Calculated properties

## S1 Si1 Te1 (P21/c), H_i
the study of a defect (r2SCAN+rVV10, against HSE06's band edges) results
mid-gap defect formation energy in the most favourable chemical-potential limit: 1.83 eV

## ordered In0.25Al0.75P (P-43m), Ag_Al
the study of a defect (r2SCAN, against HSE06's band edges, with one trapped carrier's self-interaction removed) results
mid-gap defect formation energy in the most favourable chemical-potential limit: 1.72 eV